MgV₂O₄ (magnesium vanadium oxide) (I4₁/a); r2SCAN+U; upper limit of the phonon spectrum: 699 cm⁻¹; frequency of the highest longitudinal optical (LO) mode at the Γ point: 699 cm⁻¹; mean vibrational frequency: 398 cm⁻¹; Debye temp. (from avg. phonon frequency): 764 K; widest gap in the phonon density of states: 36 cm⁻¹; zero-point energy correction: 74.1 meV/atom